Computed values

When ScPSe2S2 (P-1) is calculated with r2SCAN+rVV10, the Sc 3d orbital occupancy per atom is 1.6, the P 3p orbital occupancy per atom is 2.9, the Se 4p orbital occupancy per atom is 4.4, the occupied Se 4p band centre relative to the VBM is -2.13 eV, the S 3p orbital occupancy per atom is 4.6 and the occupied S 3p band centre relative to the VBM is -2.92 eV.
When Sc4NiPdCu2 (R-3m) is calculated with r²SCAN, the Cu 3d orbital occupancy per atom is 9.7 and the E_F-referenced center of mass of the occupied Cu 3d partial DOS is -3.39 eV.